| Compound | Symmetry | Functional | Theoretical band gap [eV] |
|---|---|---|---|
| zinc-blende GaBi | F-43m | RPBE | 0.00 |